First-principles data

At the optB88-vdW//rev-vdW-DF2 level, CCHC(C)CHCHCC(ads) on O-precovered Ru(0001) with an O areal density of 3.9 × 10^14 cm⁻² (simulation cell of 1.02 nm² in the surface plane) (remark: the same calculation in rev-vdW-DF2 missed its lab check on clean surfaces; the layer rearranges into a higher form than its reference, and a lower one may exist) shows an E_form using CH4 gas and H2 gas as references of 9.82 eV and an E_ads − E_ads(clean surface), positive if weaker of 1.29 eV.